According to r2SCAN+rVV10//rev-vdW-DF2, the surface reaction CH3CCH_ads → CH3CC_ads + H_ads on CoSi2(110), Co/Si termination (remark: not checked against measurements) has a reaction energy (each species adsorbed separately) of 0.89 eV.
At the r2SCAN+rVV10 level, the reaction Hf-O + H2O → Hf-OH + H-O of one molecule with one Hf-O bond in amorphous phase of La2Hf2O7 (at one 2.03 Å bond picked for a low transition state, with the attacked Hf bonded to 6 O, and the leaving O to 1 Hf and 3 La at angles of 87°, 95° and 96° to the bond, in the product) (remark: a learned potential made the glass; other bonds change too; the molecule falls apart with no barrier; the attacked bond doesn't fully break) shows a Bader charge of the attacked Hf of 2.62 e, a Bader charge of the leaving O of -1.32 e, a Bader charge of the molecule's O of -1.35 e and a Bader charge of the transferred H of 0.60 e.
According to r2SCAN-D4//ωB97X-D3(BJ), the product complex of the gas-phase ligand exchange RhCl(CO)2 + Ga(CH3)3 → Rh(CH3)(CO)2 + Ga(CH3)2Cl (singlet) (remark: not checked against measurements) has an enthalpy at 298 K relative to the separated reactants of -154.3 kJ/mol.
According to PBEsol, layered hexagonal (held flat) Al0.75Sc0.25N with Si on 4.17% of the cation sites and C on 4.17% of the anion sites (stress-free, one quasi-random Al34Sc12Si2C2N46 cell) (remark: not checked against measurements) has an energy relative to the wurtzite phase of 101.7 meV per formula unit.
According to r2SCAN+rVV10, trifluoroacetylacetone (enol) adsorbed on bare C54-TiSi2(001) (adsorbed as the whole molecule, 0.64 per square nanometre) (remark: the thin slab distorts; the surface is metastable, as it has a lower form) has a shortest bond from adsorbate F to surface Ti of 2.26 Å, a shortest bond from adsorbate O to surface Ti of 1.89 Å, a shortest bond from adsorbate C to surface Si of 2.05 Å, a largest change in C-O bond length on adsorption of 0.166 Å, a largest change in C-C bond length on adsorption of 0.126 Å and a largest change in C-F bond length on adsorption of 0.073 Å.
At the r2SCAN+rVV10//rev-vdW-DF2 level, SiCl2(CH3)2(ads) → SiCl2CH3(ads) + CH3(ads) on Ni(111) (remark: the same calculation in rev-vdW-DF2 missed its lab check; only an estimate, as no saddle converged; further bonds break past the saddle) shows an activation barrier from the adsorbed reactant of 0.22 eV and an energy of the transition state relative to the gas-phase reactant of -0.44 eV.
According to r2SCAN+rVV10, a surface Ti atom (bonded to 5 N, and to Cl of the adsorbate; level with the adsorbate-free surface's top heavy atom; one of 3 alike) beside intact adsorbed GaCl3 on bare TiN(100) (coverage 0.86 per nm²) (remark: partly dissociated, with a bond stretched by over 18%; at best metastable, as a reacted form is lower) has a shortest bond length Ti-N of 2.08 Å, a longest bond length Ti-N of 2.19 Å and a bond length Ti-Cl (to the adsorbate) of 2.45 Å.
According to r2SCAN + Landauer transport, Sn substituting for Ni at the Σ3 (111)[1-10] symmetric tilt grain boundary in CsCl-type NiAl (1.76 solute atoms per nm²) (remark: this method missed its lab check on pure metals' clean boundaries; may not be converged) has a specific resistance added to the clean boundary's of 0.129 fΩ m², a specific resistance of 0.828 fΩ m², a mean electron reflection probability of 47.2 % and a Landauer conductance per area of 0.5703 ×10¹⁵ S/m².
According to r2SCAN+rVV10, initially bare 4H-SiC(11-20), after adsorbing 7.5 I per nm² (1.07 nm² cell) (remark: from a provisional projection) has a mean ICOHP of the intact back bonds to C before the modification (surface Si bonded to 1 I of the added atoms) of -8.54 eV and a mean ICOHP of the intact back bonds to C after the modification (surface Si bonded to 1 I of the added atoms) of -7.63 eV.
According to r2SCAN ΔSCF, the Sc_Hf–Y_Zr pair in HfZrO4 (hafnium zirconate) (space group Pc, no. 7) (polar orthorhombic phase, Hf and Zr in alternate (001) planes, charge 0, atom: Y with 7 O at 2.19 to 2.36 Å, part of the defect) (remark: such values missed their lab check, which had only other elements) has a core-level Y 3d binding-energy shift (relative to Y on Hf's site at charge -1) of 0.33 eV, an initial-state part of the Y 3d shift (relative to Y on Hf's site at charge -1) of 0.32 eV and a final-state (screening) part of the Y 3d shift (relative to Y on Hf's site at charge -1) of 0.01 eV.
At the r2SCAN with semicore states level, an In atom (bonded to 5 O at 2.01 to 2.19 Å) in amorphous In-Ga-Zn oxide (In:Ga:Zn = 1:2:1) (defect-free, quenched sample 5) (remark: such values missed their lab check, which had only other elements; a learned potential made the glass) shows a quadrupole coupling C_Q of ¹¹⁵In of 259 MHz.
At the CCSD(T)//ωB97X-D3(BJ) level, the gas-phase dissociation GaMe2(NMe3) → GaMe2 + NMe3 (remark: not checked against measurements) shows a bond dissociation energy at 0 K of 0.86 eV.
At the DD-r2SCAN + one-dimensional multiphonon theory with HSE06 coupling level, the point defect Mo_Al in AlN (aluminium nitride) (N↑ − N↓ equivalent to 0 μB at q = +3 and 1 μB at q = +2) (remark: other routes probably dominate; the repulsion is overstated; such values missed their lab check badly, and real capture can be far faster) shows a direct multiphonon capture cross-section at 300 K (hole capture at charge +2) of 2.5e-24 cm².
At the rev-vdW-DF2 level, HCN on Al/Ir-terminated IrAl(110) at an initial Al adatom coverage of 15.6 × 10¹⁴ cm⁻² (in-plane cell area 1.02 nm²) shows a shortest bond from adsorbate C to surface Al of 1.99 Å, a shortest bond from adsorbate N to surface Al of 1.84 Å, a C-H bond length within the adsorbate of 1.10 Å and a C-N bond length within the adsorbate of 1.55 Å.
According to PBEsol on rescaled r2SCAN geometries, the C_i-H_i defect pair in hexagonal Ru (elemental ruthenium) (space group P63/mmc, no. 194) (96-site supercell, C–H distance 4.26 Å, no shared host neighbors, C coordinated by 6 Ru and H by 6 Ru) (remark: not checked against measurements) has a binding energy (positive if they attract) of 0.012 eV.
According to r2SCAN on r2SCAN+rVV10 geometries, a slab model of the orthorhombic Pca21 HfO2 (001) surface (free-standing, 6 cation layers) (polar c axis, -3% in-plane biaxial strain, 1 OH⁻ on the P+ face and 1 H⁺ on the P− face per 25 Å²) (remark: not checked against measurements; rough, as the bare film leaves this phase) has an energy change from the bare film (per pair of charges put on the faces, taking up H2O, negative if favorable) of -0.129 eV.
At the r2SCAN+rVV10//rev-vdW-DF2 level, the reaction Ta(CH3)3Cl2* → Ta(CH3)3Cl* + Cl* on Al-terminated Al3Ta(110) precovered with 17.2 Al per nm² (1.4 nm² cell) (remark: the same calculation in rev-vdW-DF2 missed its lab check on clean surfaces' barriers) shows an activation barrier from the adsorbed reactant of 0.37 eV and an energy of the transition state relative to the gas-phase reactant of -0.10 eV.
According to DD-RSH-CAM, the point defect Pd_i in cubic Al8SbAs7 (space group F-43m, no. 216) (ordered alloy) (remark: a lower state may be missing; this method missed its lab check on levels) has a zero phonon line (electron capture at charge +1) of 1.57 eV, a relaxation energy (electron capture at charge +1) of 0.21 eV, an emission peak if radiative (electron capture at charge +1) of 1.36 eV and an emission width at 300 K (electron capture at charge +1) of 0.26 eV.
At the r2SCAN+rVV10//rev-vdW-DF2 level, Al(CH3)* → Al* + CH3* on the Al-terminated Ni2Al3(10-11) surface (remark: this method puts whole depositions too far uphill) shows a reaction energy (each species adsorbed separately) of -0.18 eV.
According to r2SCAN on HSE06 geometries, the N_O–N_O pair in anatase titanium(IV) oxide (charge -1, spin 1/2, about C1 symmetry, nucleus: Ti with 2 N at 1.87 to 1.96 Å and 4 O at 1.96 to 2.04 Å, 1.96 Å from the atom with the most spin) (remark: this charge is never the stable one) has a quadrupole coupling eQVzz/h of ⁴⁷Ti of 24.9 MHz and a net spin on the atom (in its Voronoi cell) of -0.046 electrons.
At the PW6B95-D3(BJ)//ωB97X-D3(BJ) level, the gas-phase formation of Nb(HCOO)(CH3)2Cl2 and CH4 from Nb(CH3)3Cl2 and HCOOH by protonolysis (remark: the same calculation in ωB97M-V missed its lab check on activation energies) shows an activation enthalpy at 298 K (from separated reactants, singlet path) of 11.4 kJ/mol.
According to vdW-DF2, trimethylgallium, Ga(CH3)3, on bare Ag(111) (adsorbed as the whole molecule, 0.87 per square nanometre) (remark: the same calculation in r2SCAN+rVV10 missed its lab check) has an adsorption energy (negative if bound) of -0.42 eV.
At the CCSD(T)//ωB97X-D3(BJ) level, the gas-phase protolysis Sn(CH3)3I + HI → Sn(CH3)2I2 + CH4 (remark: the same calculation in ωB97M-V missed its lab check on activation energies; its basis overbinds saddles with such heavy atoms, so the barrier is probably too low) shows an activation enthalpy at 298 K (from separated reactants, singlet path) of 84.1 kJ/mol.
According to r2SCAN+rVV10//rev-vdW-DF2, SiH4 on Si-terminated tetragonal MoSi2(112) with 1.8 C6H6 nm⁻² preadsorbed (in-plane cell area 1.65 nm²) (remark: the same calculation in rev-vdW-DF2 missed its lab check on clean surfaces; the clean surface's cell may differ in width) has a change in adsorption energy from the clean surface (positive if weaker) of -0.06 eV.
According to LDA on PBEsol geometries, randomly distributed Ni_Rh substitutional defects in cubic RhAl (rhodium aluminide) (space group Pm-3m, no. 221) (defect-to-lattice-site ratio 11.8:100, corresponding to 24% of the rhodium positions) has a density of states at the Fermi level of 0.45 states/(eV atom).
According to optB88-vdW//rev-vdW-DF2, the reaction Nb(CH3)3Cl2* + H* → Nb(CH3)3Cl* + HCl* on Si-terminated NbSi2(10-12) precovered with 9.8 H per nm² (1.53 nm² cell) (remark: the same calculation in rev-vdW-DF2 missed its lab check on clean surfaces' barriers; the layer rearranges into a higher form than its reference, and a lower one may exist; the barrier may be too low, as DFT didn't follow the whole path; DFT didn't follow the whole path) has an activation barrier from the separately adsorbed reactants of 1.70 eV.
According to PBEsol at r2SCAN's lattice, the Si_Zr–F_i pair in monoclinic zirconium oxide (charge -1, C1 symmetry, local vibrational mode: the 2nd highest of 4, mainly a stretch of O-Si) (remark: its lab check passed, but had no case like this) has a harmonic wavenumber of 1013 cm-1.
At the r2SCAN on r2SCAN+rVV10 geometries level, the reaction Si-C + HBr → Si-Br + H-C of one molecule with one Si-C bond in hydrogenated amorphous silicon-carbon alloy (a-SiC:H) with 42 at.% H (model composition Si40C44H60) (at a representative 1.88 Å Si–C bond, with the attacked Si coordinated by 4 C, and the leaving C by 2 H and 2 Si at 107°, 108° and 111° to that bond) (remark: not checked against measurements; the glass is a bond-switching model) shows an energy of the molecule beside the bond before it reacts (relative to the free gas and the empty glass) of 0.04 eV.
According to DD-PBE0 on HSE06 geometries, the point defect Ti_Ga in monoclinic gallia (charge 0, spin 1/2, on the Ga site with 6 O at a mean 2.00 Å, about Cs symmetry, nucleus: Ti with 6 O at 1.96 to 2.14 Å, part of the defect and with the most spin) has a net spin on the atom (in its Voronoi cell) of 0.902 electrons.
According to rev-vdW-DF2, the reaction CH3OH* → CH3O* + H* on Mo(321) precovered with 3.6 N(CH3)2 per nm² (1.11 nm² cell) (remark: not checked against measurements) has a reaction energy (each species adsorbed separately) of -1.82 eV.
According to PBEsol, the band of the O-H stretch of OH bonded to Hf (one mode per cell) at the reacting site after the step (O)2Hf(NEtMe)2* + H2O → (O)2Hf(NEtMe)(OH)* + HNEtMe (earlier: Hf(NEtMe)4 binds at O-H and loses NEtMe as HNEtMe, then the grafted group loses NEtMe as HNEtMe to another O-H) on a-SiO2 surface at a coverage of 4.1 OH/nm² (in-plane cell area of 1.5 nm²) (remark: one small patch, and a learned potential made the glass; the product may have lower forms) has a mean length of the stretching bonds of 0.966 Å.
According to HSE06-D3(BJ)//r2SCAN+rVV10, the etch step (*Ge)GeBr3 → *GeBr + GeBr2(g) (GeBr2 leaving; once the site has reacted with 2 HBr) on Ge(100)-(2×1), with one H on each dimer atom (1.28 nm² cell) (remark: r2SCAN+rVV10 missed its lab check on barriers; the products lie above the transition state; the saddle covers only part of the step) has an activation barrier of 0.71 eV and an overall barrier (largest rise from any state to a later one, desorption included) of 1.29 eV.